| Compound | Space group | Theory | Remark | Mixing energy relative to Pd5Au and Pd5Ag in the P4/mmm structure [meV atom⁻¹] |
|---|---|---|---|---|
| Pd20Ag3Au | I4/mmm | HSE03 | doubtful: it includes the strain energy of another functional's geometry | -2.514 |